Computed values

Compound  Symmetry  Case  Functional  Result
MnHgTe2  R-3m, rhombohedral  (11-20) surface, 5.7 Å film  PBEsol+DMFT  calculated bandgap energy 0.0 eV
WMo5N6  R32, rhombohedral  neutral tungsten vacancy defect, 48-atom cell  r2SCAN+SOC  D(E) averaged from about 0.4 eV below to about 0.4 eV above E_F 0.489 states/eV per atom